First-principles data

DD-PBE0 on HSE06 geometries predicts that a complex of Zr-site Ga and an O vacancy defect in monoclinic ZrO₂ in P2₁/c (charge 0, spin 1/2, on the O site with 3 Zr at a mean 2.09 Å, about C1 symmetry, nucleus: Zr with 6 O at 2.04 to 2.28 Å, 3.48 Å from the atom with the most spin) (remark: hardly checked against measurements for such a metal; this charge is never the stable one; much of the isotropic part may be the PAW potential's error; the isotropic part is numerically unsure by about 3 MHz; the orbital term is left out, and may be large; the isotropic part lacks core polarization) has an a_iso(⁹¹Zr) of -43.8 MHz.